Computed values

- Sr2Fe2OS2F2 (space group I4/mmm): r²SCAN C11 164 GPa, C12 70.6 GPa, C13 48.7 GPa, C33 94.3 GPa, C44 42.7 GPa, C66 52.8 GPa
- TbMo2SbO9 (space group C2/c): r²SCAN electron effective mass me* at 9° to [101̄] 2.0 m_0, electron effective mass me* at 4° to [101] 3.3 m_0, effective electron mass in the b direction 3.4 m_0
- TlAuPaTe₃ (space group P2₁/m): HSE calculated min. direct gap 1.08 eV
- SrNi₂IrGa₄ (space group R3̄m): r²SCAN average volume per atom 17.2 Å^3/atom
- Tl₂Cu₃PdF₁₂ (space group C2): HSE calculated bandgap 3.14 eV
- AgScF5 (space group Immm): r2SCAN shifted to the HSE06 gap refractive index extrapolated to infinite wavelength 1.60, ε∞ 2.57, optical constant n at 589 nm 1.66, double refraction at long wavelengths 0.176, 589 nm birefringence 0.243, Vd 9.7
- CuMg₃O₄ (space group Cmmm): r2SCAN+U calculated bandgap 1.39 eV
- CdF₂·H₂O (space group Cmc2₁): r2SCAN+rVV10 shifted to the HSE06 gap refractive index extrapolated to infinite wavelength 1.61, ε∞ 2.60, optical constant n at 589 nm 1.62, double refraction at long wavelengths 0.027, 589 nm birefringence 0.030, Vd 67
- Y₂AgC (space group R3̄m): r²SCAN average interband ε₂ between 800 and 2500 nm 8.9
- YAu2Ga (space group R-3m): r²SCAN calculated Eg (with SOC) 0.00 eV
- Y₂CuS₄ (space group P2₁/m): r²SCAN CIELAB lightness L* 56, CIE a* 2, b* coordinate in CIELAB colour space -3, C* (CIELAB color) 3
- Ni₉Si₂Sb (space group P4/mmm): r²SCAN N(EF) with SOC 0.33 per eV per atom
- La2Rh12Si7 (space group P-6): r²SCAN average volume per atom 15.2 Å^3/atom
- Sc₆BSe₅ (space group C2/m): r²SCAN Bader partial charge averaged over Sc sites 1.62 e, Bader partial charge averaged over B sites -2.43 e, Bader partial charge averaged over Se sites -1.45 e
- Y6Ge3Se2S (space group C2/m): r²SCAN Bader partial charge averaged over Y sites 1.77 e, Bader partial charge averaged over Ge sites -2.05 e, Bader partial charge averaged over Se sites -1.47 e, Bader partial charge averaged over S sites -1.53 e
- Cs2Be3Se4 (space group Ibam): r²SCAN Bader partial charge averaged over Cs sites 0.79 e, Bader partial charge averaged over Be sites 1.64 e, Bader partial charge averaged over Se sites -1.62 e
- Sr₂MgAl₂ (space group Immm): r²SCAN σ_abs/V for a small spherical nanoparticle in water at λ = 400–700 nm 26 μm²/μm³, σ_abs/V for a small spherical nanoparticle in water at λ = 700–1350 nm 4.9 μm²/μm³
- KRhH₂F₈ (space group P1̄): HSE calculated min. direct gap 2.14 eV
- YV2Ga4 (space group I4/mmm): r2SCAN + SOC mL(V) with spins along the c direction -0.025 Bohr magnetons, orbital moment per V atom (M ∥ a) -0.023 Bohr magnetons
- Mn₈O₁₀Cl₃ (space group P1): r2SCAN+U shifted to the HSE06 gap calculated energy difference ΔE (absorption onset minus band gap) 0.01 eV, absorption threshold for vertical transitions at α = 10 μm⁻¹ 3.63 eV, α_dir(589 nm) 0.00 per μm, ideal solar cell efficiency for a 0.5 μm thick absorber with direct absorption only 9.7 %
- double perovskite Cs2NaFeCl6 (space group Fm-3m): r2SCAN+U+rVV10 magnitude of the Cl quadrupole coupling constant 21.9 MHz, highest nuclear quadrupole resonance frequency of chlorine 10.9 MHz
- C₂₂H₂₈F₂O₉ (space group C2): r2SCAN+rVV10 average electron effective mass 2.60 m_0
- Ba₂LaAlSe₅ (space group Cmc2₁): r2SCAN+rVV10 K0 39 GPa
- RbNdSnBr₆ (space group P312): r2SCAN+rVV10 (remark: 4f levels left out) energy above the ground-state hull 64 meV atom⁻¹, crystallographic density Dx 3.91 g/cc, E_form (SOC) -1.646 eV atom⁻¹
- Zr₃Fe₂Ge₄ (space group C2/m): r²SCAN average volume per atom 16.8 Å^3/atom
- Ba₃ScNb₂O₉ (space group P3̄m1): r²SCAN interband part of Im ε(ω) at a photon energy of 3 eV 0.13, interband part of Im ε(ω) at a photon energy of 5 eV 4.1
- Er(OH)₂Br (space group P2₁/m): r2SCAN+rVV10 average electron effective mass 1.10 m_0
- PtAuAl₂ (space group P4mm): r²SCAN CIELAB lightness L* 76, CIE a* 5, b* coordinate in CIELAB colour space 2, C* (CIELAB color) 6
- Tl₃CeY₂Se₆ (space group C2/m): r2SCAN+rVV10 energy above the ground-state hull 3 meV atom⁻¹, cohesive energy of the solid 4.62 eV atom⁻¹, crystallographic density Dx 6.62 g/cc
- barium oxalate (space group P1̄): r²SCAN average electron effective mass 5.00 m_0
- Pt₂TiGa (space group I4/mmm): r²SCAN saturation magnetization 0.17 T, spin polarisation at the Fermi level 29 %
- KVNiAs2 (space group I-4m2): r²SCAN mn* parallel to the (001) plane 1.3 m_0, me* along c 2.4 m_0